Calculated properties

When the (10-11) surface plane of rhombohedral Ni2CuSn4 [R-3m, #166] (slab thickness = 3.6 Å) is calculated with r2SCAN, the work function is 4.38 eV.
We ran PBEsol on the (110) surface of Zr3TaSi2 [Fmm2] (9.0 Å film) and found that its work function is 3.65 eV.
We ran MS1 on the (100) surface of InAl8 [I4/mmm] (13.2 Å film) and found that its work function is 4.12 eV.
When the (10-10) surface plane of hexagonal zirconium monoxide [P-62m, #189] (slab thickness = 16.7 Å) is calculated with HSE06, the work function is 3.67 eV.